[DD-PBE0 on HSE06 geometries] Si-I, substitutional Bi dopant paired with a single vacancy, charge -1, spin 1, about C3v symmetry, nucleus: Bi with 3 Si at 2.71 Å, part of the defect, 3.27 Å from the atom with the most spin (remark: rough, as it's sensitive to the k-mesh; the isotropic part lacks core polarization): ²⁰⁹Bi isotropic hyperfine coupling constant A_iso = 4.67 MHz, anisotropic ²⁰⁹Bi hyperfine constant b (A∥ = a + 2b) = 4.53 MHz